Relaxed structures from a DFT study of Cu on Ga's site at the Ga core of the 30° Shockley partial in GaP (F-43m)

They can include metastable forms and reference structures, such as a clean host or a free molecule. Learned potentials proposed many of the starting structures, and made any amorphous part.

The defect in the dipole's cell (CuGa287P288, charge +3, net moment 1 μB), relaxed in r2SCAN:
576
Lattice="20.6184 -18.908 0.9328 19.5518 18.908 -0.8187 0 0 15.4207" pbc="T T T"
P 12.014 9.037 -0.336
Ga 27.622 9.821 -0.276
P 16.533 5.896 -0.169
Ga 25.43 6.686 -0.175
P 18.736 9.035 -0.16
P 25.408 9.036 -0.196
Ga 14.256 9.819 -0.23
Ga 20.962 9.817 -0.151
P 14.279 12.194 -0.22
Ga 23.186 12.959 -0.153
Ga 16.598 3.538 -0.098
Ga 23.277 3.534 -0.058
P 23.221 5.889 -0.128
Ga 18.761 6.675 -0.135
P 20.965 12.176 -0.13
Ga 16.523 12.97 -0.146
P 16.579 15.337 -0.078
P 23.208 15.318 -0.089
P 21.069 2.742 -0.043
Ga 18.827 16.133 -0.046
P 12.474 -0.445 0.144
P 18.98 -0.399 0.082
P 25.679 -0.401 0.114
Ga 14.63 0.394 0.063
Ga 21.194 0.386 0.078
P 23.602 -3.546 0.23
Ga 19.108 -2.756 0.186
Ga 27.871 0.434 0.163
Ga 12.496 -2.81 0.277
Ga 25.828 -2.76 0.28
P 28.167 -6.683 0.408
Ga 10.316 -6.059 0.444
P 30.428 -3.46 0.442
Ga 30.401 -5.86 0.506
P 10.347 -3.746 0.451
P 8.072 -6.746 0.565
Ga 5.862 -2.794 0.677
Ga 32.703 -2.705 0.75
P 5.902 -0.417 0.81
Ga 3.754 0.421 0.907
P 39.613 -0.404 1.026
P 32.9 -0.333 1.003
Ga 37.41 0.404 1.069
P 4.06 2.768 1.14
Ga 6.332 3.534 1.212
P 6.386 5.897 1.318
Ga 33.165 3.628 1.391
P 33.21 5.971 1.454
Ga 8.64 6.648 1.505
P 9.211 -0.606 1.611
Cu 30.976 0.575 1.564
P 10.987 2.691 1.627
P 30.995 2.813 1.607
Ga 28.753 6.737 1.635
P 28.746 9.077 1.639
Ga 10.892 9.84 1.568
Ga 13.214 3.523 1.74
P 13.162 5.886 1.665
P 26.555 5.916 1.747
Ga 15.398 6.674 1.742
P 15.383 9.039 1.71
Ga 24.294 9.816 1.74
Ga 26.587 3.563 1.813
P 19.883 5.889 1.803
Ga 22.102 6.675 1.797
P 22.076 9.031 1.774
Ga 17.619 9.819 1.763
P 17.633 12.183 1.782
P 24.292 12.17 1.759
Ga 19.865 12.968 1.805
P 17.726 2.746 1.855
P 24.398 2.745 1.877
Ga 19.945 3.532 1.871
P 19.913 15.33 1.873
Ga 22.143 16.128 1.865
P 15.659 -0.4 2.043
P 22.329 -0.406 2.019
Ga 11.304 0.368 1.996
Ga 17.871 0.392 2.01
Ga 24.532 0.389 2.013
P 18.016 -16.138 2.084
Ga 20.246 -15.34 2.063
P 20.302 -12.98 2.15
P 20.238 -3.544 2.122
Ga 15.783 -2.758 2.139
Ga 22.459 -2.764 2.136
P 29.04 -0.322 2.095
Ga 15.881 -12.169 2.201
Ga 22.537 -12.197 2.168
P 15.873 -9.818 2.234
P 22.555 -9.834 2.202
Ga 18.098 -9.038 2.197
P 18.071 -6.682 2.188
P 24.784 -6.689 2.235
Ga 20.295 -5.902 2.18
P 13.577 -3.56 2.221
P 26.991 -3.53 2.235
Ga 24.792 -9.058 2.253
Ga 13.616 -5.917 2.259
Ga 27.021 -5.906 2.31
Ga 9.189 -2.893 2.302
Ga 29.219 -2.689 2.298
P 29.279 -9.876 2.401
Ga 11.419 -9.065 2.364
P 11.406 -6.721 2.393
P 31.529 -6.68 2.457
Ga 6.956 -5.964 2.505
Ga 33.775 -5.915 2.625
P 6.973 -3.614 2.552
Ga 7.208 0.385 2.621
P 33.823 -3.533 2.681
Ga 36.089 -2.769 2.784
P 2.724 -0.411 2.838
Ga 0.53 0.405 2.879
Ga 34.069 0.444 2.936
P 36.259 -0.399 2.969
P 7.499 2.703 3.129
P 34.258 2.793 3.272
Ga 32.101 6.73 3.401
Ga 9.78 3.434 3.48
Ga 29.868 3.635 3.493
P 9.774 5.826 3.463
P 29.877 5.974 3.539
P 12.014 9.033 3.518
Ga 12.012 6.65 3.567
Ga 14.254 9.82 3.623
Ga 27.628 9.84 3.579
P 14.274 12.196 3.63
P 14.353 2.739 3.71
P 27.707 2.779 3.743
P 16.527 5.889 3.687
P 23.225 5.893 3.727
Ga 18.757 6.673 3.721
Ga 25.434 6.693 3.676
P 18.737 9.035 3.695
P 25.414 9.045 3.66
Ga 20.965 9.82 3.704
P 20.976 12.182 3.724
Ga 16.519 12.968 3.707
Ga 23.201 12.97 3.702
P 21.074 2.744 3.812
Ga 16.588 3.528 3.761
Ga 23.28 3.538 3.794
P 16.571 15.334 3.774
P 23.252 15.334 3.764
Ga 18.814 16.129 3.81
P 19.012 -0.402 3.935
Ga 14.479 0.389 3.94
Ga 21.215 0.389 3.933
Ga 27.806 0.422 3.912
P 21.336 -16.139 3.985
Ga 16.927 -15.328 4.026
Ga 23.578 -15.344 4.007
Ga 19.119 -2.759 4.042
P 12.235 -0.42 4.04
P 25.634 -0.409 3.978
P 16.971 -12.971 4.112
P 23.643 -12.984 4.098
Ga 19.199 -12.185 4.085
P 19.205 -9.827 4.121
Ga 21.435 -9.047 4.126
P 21.416 -6.687 4.116
Ga 16.958 -5.904 4.117
Ga 23.647 -5.913 4.147
P 23.594 -3.55 4.086
P 16.906 -3.547 4.063
Ga 12.443 -2.772 4.136
Ga 25.821 -2.768 4.126
Ga 25.886 -12.21 4.169
P 25.915 -9.842 4.193
Ga 14.764 -9.046 4.174
P 14.741 -6.695 4.17
P 12.547 -9.841 4.256
Ga 28.157 -9.068 4.303
P 28.165 -6.684 4.261
Ga 10.261 -5.898 4.309
P 10.223 -3.51 4.321
P 30.42 -3.476 4.273
P 8.062 -6.719 4.422
Ga 30.403 -5.875 4.353
Ga 5.934 -2.796 4.527
Ga 32.692 -2.77 4.609
P 6.178 -0.428 4.623
Ga 3.931 0.393 4.734
P 32.95 -0.39 4.877
P 39.564 -0.408 4.886
Ga 37.374 0.412 4.916
P 4.089 2.755 4.987
Ga 6.349 3.523 5.053
Ga 33.216 3.642 5.227
P 6.394 5.89 5.162
Ga 30.958 0.638 5.323
P 33.212 5.975 5.311
P 30.987 2.92 5.443
Ga 8.644 6.647 5.353
Ga 10.892 9.837 5.421
P 10.946 2.667 5.507
P 13.151 5.87 5.524
Ga 28.753 6.729 5.48
P 28.748 9.071 5.488
Ga 13.195 3.5 5.605
P 26.554 5.917 5.601
Ga 15.39 6.666 5.597
P 15.379 9.034 5.563
P 22.075 9.03 5.63
Ga 17.616 9.816 5.617
Ga 24.292 9.813 5.596
P 17.632 12.182 5.634
P 24.287 12.165 5.62
P 17.73 2.747 5.707
P 24.397 2.747 5.734
Ga 19.947 3.533 5.724
Ga 26.583 3.567 5.656
P 19.884 5.889 5.657
Ga 22.102 6.674 5.651
Ga 19.866 12.968 5.657
P 19.916 15.332 5.72
Ga 22.147 16.134 5.706
P 15.677 -0.406 5.841
Ga 17.881 0.392 5.834
P 18.005 -16.136 5.938
Ga 20.238 -15.336 5.92
P 22.323 -0.406 5.889
P 28.989 -0.39 5.896
Ga 24.521 0.394 5.881
P 20.297 -12.978 6.005
Ga 22.531 -12.192 6.024
P 18.071 -6.681 6.048
Ga 20.295 -5.902 6.038
P 13.579 -3.566 6.043
P 20.238 -3.543 5.984
Ga 15.784 -2.762 5.979
Ga 22.459 -2.764 5.995
Ga 11.18 0.36 6.045
Ga 15.884 -12.164 6.055
P 15.874 -9.815 6.094
P 22.552 -9.831 6.058
Ga 24.789 -9.057 6.11
Ga 18.098 -9.036 6.055
P 24.783 -6.691 6.09
Ga 13.62 -5.922 6.098
P 26.988 -3.54 6.088
Ga 29.229 -2.759 6.148
Ga 11.42 -9.07 6.182
P 11.409 -6.727 6.183
Ga 27.019 -5.914 6.164
P 29.28 -9.878 6.253
P 31.528 -6.684 6.311
Ga 6.95 -5.975 6.375
P 6.95 -3.629 6.447
Ga 9.158 -2.89 6.37
Ga 33.778 -5.929 6.485
P 33.825 -3.551 6.544
Ga 36.09 -2.781 6.641
P 2.744 -0.402 6.632
Ga 0.539 0.405 6.691
Ga 7.083 0.403 6.673
P 36.259 -0.407 6.831
Ga 34.092 0.457 6.848
P 7.463 2.731 7.005
P 9.157 -0.6 7.056
P 34.254 2.8 7.133
Ga 9.758 3.455 7.348
P 9.766 5.838 7.321
Ga 32.103 6.756 7.258
Ga 29.849 3.658 7.396
P 29.881 5.985 7.396
Ga 12.009 6.654 7.423
P 12.014 9.035 7.373
Ga 27.623 9.818 7.435
P 16.532 5.896 7.541
Ga 25.43 6.686 7.534
P 18.736 9.035 7.55
P 25.409 9.035 7.515
Ga 14.256 9.817 7.479
P 14.279 12.191 7.489
P 14.375 2.739 7.564
P 27.702 2.787 7.596
Ga 16.597 3.539 7.612
P 23.221 5.89 7.584
Ga 18.76 6.676 7.575
Ga 20.962 9.816 7.559
P 20.965 12.176 7.579
Ga 16.523 12.967 7.563
Ga 23.186 12.959 7.557
P 16.58 15.336 7.63
P 23.209 15.317 7.621
P 21.069 2.742 7.669
Ga 23.276 3.536 7.651
Ga 18.828 16.133 7.663
P 21.339 -16.14 7.831
P 18.978 -0.398 7.796
P 25.673 -0.408 7.822
Ga 14.63 0.394 7.774
Ga 21.191 0.387 7.795
Ga 27.844 0.449 7.792
Ga 16.934 -15.325 7.884
Ga 23.584 -15.347 7.851
P 23.644 -12.987 7.945
Ga 19.199 -12.185 7.942
P 16.891 -3.54 7.92
P 23.603 -3.547 7.941
Ga 19.108 -2.755 7.897
P 12.474 -0.445 7.854
P 16.97 -12.97 7.968
Ga 25.891 -12.22 8.018
P 19.207 -9.827 7.977
P 25.915 -9.849 8.046
Ga 14.757 -9.035 8.03
Ga 21.437 -9.046 7.983
P 14.728 -6.683 8.028
P 21.42 -6.686 7.971
Ga 16.949 -5.897 7.974
Ga 23.65 -5.911 8.003
Ga 12.495 -2.81 7.987
Ga 25.831 -2.771 7.985
P 12.531 -9.808 8.112
P 28.164 -6.69 8.117
P 30.42 -3.487 8.138
Ga 28.158 -9.074 8.158
Ga 10.316 -6.059 8.155
Ga 30.403 -5.888 8.211
P 10.347 -3.747 8.162
P 8.073 -6.749 8.276
Ga 5.863 -2.794 8.387
Ga 32.694 -2.784 8.469
P 5.903 -0.418 8.519
Ga 3.756 0.421 8.616
P 32.936 -0.398 8.747
P 39.603 -0.403 8.735
Ga 37.399 0.409 8.774
P 4.06 2.767 8.85
Ga 6.332 3.534 8.923
P 6.385 5.896 9.029
Ga 33.218 3.652 9.093
P 33.213 5.981 9.162
Ga 8.64 6.646 9.215
P 9.211 -0.606 9.321
Ga 30.971 0.641 9.27
P 10.987 2.691 9.337
P 30.991 2.924 9.32
Ga 28.756 6.731 9.346
P 28.749 9.071 9.35
Ga 10.892 9.834 9.279
P 13.161 5.887 9.376
P 15.382 9.039 9.421
Ga 13.214 3.524 9.451
Ga 26.584 3.568 9.526
P 19.882 5.89 9.513
P 26.556 5.916 9.458
Ga 15.398 6.674 9.452
Ga 22.101 6.676 9.509
P 22.076 9.032 9.485
Ga 17.618 9.818 9.473
Ga 24.294 9.816 9.451
P 17.633 12.182 9.492
P 24.292 12.17 9.469
Ga 19.865 12.967 9.515
P 17.726 2.747 9.566
P 24.4 2.746 9.588
Ga 19.945 3.533 9.583
P 19.914 15.33 9.582
Ga 22.144 16.128 9.574
P 22.338 -0.405 9.731
Ga 11.304 0.368 9.706
Ga 17.869 0.393 9.722
Ga 24.542 0.393 9.73
P 18.01 -16.137 9.794
Ga 20.245 -15.339 9.773
P 20.241 -3.542 9.833
Ga 15.782 -2.757 9.849
Ga 22.463 -2.763 9.848
P 15.658 -0.4 9.754
P 28.994 -0.391 9.772
P 20.299 -12.98 9.859
Ga 15.887 -12.161 9.91
Ga 22.535 -12.198 9.878
P 15.875 -9.814 9.944
P 22.554 -9.835 9.913
Ga 18.099 -9.035 9.907
P 18.073 -6.68 9.898
P 24.784 -6.692 9.945
Ga 20.297 -5.9 9.89
P 13.577 -3.561 9.932
P 26.99 -3.541 9.948
Ga 24.79 -9.06 9.963
Ga 13.616 -5.917 9.969
Ga 27.02 -5.916 10.021
Ga 9.189 -2.893 10.012
Ga 29.23 -2.767 10.014
P 29.278 -9.879 10.112
Ga 11.421 -9.066 10.075
P 11.407 -6.722 10.103
P 31.529 -6.687 10.17
Ga 6.956 -5.965 10.215
Ga 33.779 -5.933 10.342
P 6.973 -3.615 10.262
Ga 7.208 0.385 10.331
P 33.826 -3.554 10.403
Ga 36.092 -2.781 10.495
P 2.726 -0.411 10.544
Ga 0.534 0.406 10.583
P 36.26 -0.406 10.68
Ga 34.093 0.463 10.724
P 7.499 2.702 10.839
P 34.254 2.807 10.995
Ga 32.109 6.732 11.121
Ga 9.78 3.435 11.19
P 9.774 5.826 11.175
P 12.013 9.034 11.232
Ga 29.85 3.651 11.284
P 29.882 5.978 11.258
Ga 12.012 6.651 11.279
Ga 14.255 9.816 11.336
Ga 27.629 9.837 11.29
P 14.276 12.19 11.347
P 14.352 2.739 11.421
P 16.526 5.89 11.397
P 23.226 5.894 11.437
Ga 18.757 6.674 11.432
Ga 25.434 6.692 11.391
P 18.737 9.035 11.405
P 25.415 9.044 11.37
Ga 20.964 9.82 11.414
P 20.975 12.182 11.434
Ga 16.52 12.965 11.418
Ga 23.201 12.97 11.412
P 21.076 2.744 11.522
P 27.702 2.781 11.46
Ga 16.587 3.529 11.471
Ga 23.281 3.539 11.508
P 16.574 15.331 11.485
P 23.252 15.334 11.474
Ga 18.817 16.128 11.518
P 19.015 -0.401 11.645
Ga 21.219 0.39 11.644
P 21.336 -16.138 11.693
Ga 16.936 -15.322 11.741
Ga 23.578 -15.343 11.716
P 25.67 -0.409 11.682
Ga 14.478 0.389 11.65
Ga 27.844 0.444 11.677
P 16.97 -12.967 11.824
P 23.643 -12.984 11.808
Ga 19.199 -12.183 11.796
P 19.206 -9.825 11.832
Ga 21.436 -9.045 11.837
P 21.418 -6.685 11.826
Ga 16.959 -5.902 11.827
P 16.907 -3.546 11.773
P 23.601 -3.547 11.796
Ga 12.442 -2.772 11.846
Ga 19.12 -2.758 11.752
Ga 25.83 -2.771 11.846
P 12.234 -0.42 11.751
Ga 25.886 -12.21 11.879
P 25.914 -9.842 11.904
Ga 14.766 -9.044 11.885
P 14.742 -6.694 11.881
Ga 23.649 -5.911 11.858
P 12.549 -9.841 11.968
Ga 28.157 -9.069 12.014
P 28.166 -6.686 11.974
Ga 10.261 -5.898 12.019
P 10.223 -3.511 12.031
P 30.424 -3.482 12
P 8.062 -6.721 12.132
Ga 30.405 -5.882 12.069
Ga 5.934 -2.795 12.237
Ga 32.701 -2.775 12.329
P 6.178 -0.428 12.333
Ga 3.931 0.393 12.443
P 32.951 -0.396 12.621
P 39.577 -0.409 12.588
Ga 37.394 0.414 12.627
P 4.089 2.755 12.696
Ga 6.349 3.523 12.763
P 6.395 5.891 12.873
Ga 33.22 3.644 12.972
P 33.215 5.978 13.032
Ga 8.644 6.648 13.064
Ga 10.892 9.842 13.135
Ga 30.994 0.638 13.223
P 10.945 2.667 13.217
P 30.995 2.925 13.199
P 13.151 5.87 13.235
Ga 28.753 6.73 13.204
P 28.748 9.071 13.2
Ga 13.195 3.501 13.316
P 26.554 5.914 13.313
Ga 15.391 6.665 13.308
P 15.38 9.033 13.276
P 22.075 9.03 13.34
Ga 17.616 9.816 13.328
Ga 24.292 9.813 13.306
P 17.633 12.182 13.346
P 24.287 12.165 13.329
P 17.73 2.747 13.416
P 24.399 2.745 13.443
Ga 19.948 3.533 13.434
Ga 26.586 3.564 13.393
P 19.884 5.89 13.367
Ga 22.102 6.674 13.362
Ga 19.866 12.969 13.367
P 19.916 15.332 13.431
Ga 22.147 16.134 13.416
Ga 17.881 0.392 13.542
Ga 20.24 -15.335 13.629
P 15.677 -0.405 13.551
P 22.335 -0.404 13.592
P 28.991 -0.384 13.644
Ga 24.54 0.392 13.595
P 18.008 -16.133 13.65
P 20.298 -12.977 13.715
Ga 22.532 -12.19 13.734
Ga 20.297 -5.901 13.748
P 20.24 -3.542 13.693
Ga 15.784 -2.762 13.688
Ga 22.462 -2.762 13.706
Ga 15.886 -12.162 13.771
P 15.875 -9.813 13.805
P 22.553 -9.83 13.768
Ga 24.79 -9.056 13.82
Ga 18.1 -9.035 13.766
P 18.072 -6.679 13.758
P 24.784 -6.689 13.801
Ga 13.62 -5.922 13.808
P 13.579 -3.566 13.753
P 26.991 -3.537 13.805
Ga 11.179 0.36 13.755
Ga 11.42 -9.071 13.894
P 11.409 -6.727 13.893
Ga 27.02 -5.91 13.878
Ga 29.233 -2.757 13.878
P 29.28 -9.876 13.965
P 31.527 -6.678 14.03
Ga 6.95 -5.974 14.084
Ga 9.158 -2.89 14.08
Ga 33.777 -5.925 14.199
P 6.95 -3.629 14.157
P 33.828 -3.549 14.263
P 2.747 -0.402 14.341
Ga 36.094 -2.779 14.351
Ga 0.543 0.406 14.402
Ga 7.082 0.403 14.384
P 36.299 -0.41 14.532
Ga 34.132 0.431 14.609
P 7.463 2.731 14.716
P 9.156 -0.6 14.766
P 34.264 2.792 14.862
P 9.766 5.839 15.032
Ga 32.096 6.753 14.98
Ga 9.758 3.455 15.059
P 29.878 5.982 15.115
Ga 12.009 6.655 15.134
Ga 29.87 3.644 15.184
P 14.375 2.738 15.274
P 27.708 2.777 15.313
P 21.34 -16.139 15.541
Ga 16.93 -15.325 15.6
Ga 23.585 -15.347 15.56
P 16.891 -3.54 15.63
P 16.974 -12.97 15.681
P 23.646 -12.986 15.655
Ga 19.201 -12.185 15.653
Ga 25.892 -12.218 15.728
P 19.208 -9.826 15.688
Ga 14.756 -9.036 15.741
Ga 21.438 -9.046 15.694
P 14.728 -6.683 15.739
P 21.42 -6.685 15.682
Ga 16.949 -5.898 15.684
Ga 23.65 -5.909 15.714
P 12.531 -9.808 15.823
P 25.917 -9.846 15.757
Ga 28.159 -9.068 15.869
